AuS3Br (P1) by r2SCAN+rVV10 → formation energy 0.01 eV per atom
potassium lithium manganese chloride K2LiMnCl5 (Cmc2_1, no. 36) by r2SCAN+U+rVV10 → formation energy -1.98 eV per atom
SrMgSnP2O8 (P-1, no. 2) by r2SCAN meta-GGA → formation energy -2.63 eV per atom
strontium zinc fluoride SrZnF4 (Cmc2_1, no. 36) by r2SCAN meta-GGA → formation energy -3.40 eV per atom
calcium manganese neptunium oxide Ca2MnNpO6 (R-3, no. 148) by r2SCAN+U → formation energy -2.99 eV per atom
Ga2CuPt2MnTi2 (P-4m2, no. 115) by r2SCAN meta-GGA → formation energy -0.62 eV per atom
MgV3O8 (P21/c) by r2SCAN+U → formation energy -2.52 eV per atom
magnesium platinum antimonide Mg4Pt5Sb4 (R3m, no. 160) by r2SCAN meta-GGA → formation energy -0.69 eV per atom
Sr2RhPd3Ga4 (P-4m2) by r2SCAN meta-GGA → formation energy -0.75 eV per atom
uranium plutonium nitride UPuN2 (R-3m, no. 166) by r2SCAN meta-GGA → formation energy -1.57 eV per atom
AgNiNpO6 (P-31c) by r2SCAN+U → formation energy -1.44 eV per atom
ordered Hf0.75Zr0.25Ru (Pmmm, no. 47) by r2SCAN meta-GGA → formation energy -0.82 eV per atom
Sc2AgAuSn2 intermetallic (Pm, no. 6) by r2SCAN meta-GGA → formation energy -0.66 eV per atom
ScGa intermetallic (Pm-3m, no. 221) by r2SCAN meta-GGA → formation energy -0.63 eV per atom
rubidium cadmium neptunium oxide Rb2CdNp3O12 (C2/c, no. 15) by r2SCAN meta-GGA → formation energy -2.53 eV per atom
AgCeAsO (P4/nmm, no. 129) by r2SCAN meta-GGA → formation energy -1.88 eV per atom
HfRuRhZn intermetallic (Pmmm, no. 47) by r2SCAN meta-GGA → formation energy -0.65 eV per atom
SnCd3S2F6 (C2/m, no. 12) by r2SCAN meta-GGA → formation energy -1.98 eV per atom
Ti5Al2C2N (R-3m) by r2SCAN meta-GGA → formation energy -1.04 eV per atom
SrAgSn4 intermetallic (P2_1/m, no. 11) by r2SCAN meta-GGA → formation energy -0.19 eV per atom
sodium barium uranium oxide Na3Ba2UO6 (C2/m, no. 12) by r2SCAN+U → formation energy -2.70 eV per atom
Ac2TlIn intermetallic (Fm-3m, no. 225) by r2SCAN meta-GGA → formation energy -0.51 eV per atom
Ca2Mn9O13 (P-1) by r2SCAN+U → formation energy -2.22 eV per atom
Pt3AgZn2 intermetallic (P4/mmm, no. 123) by r2SCAN meta-GGA → formation energy -0.44 eV per atom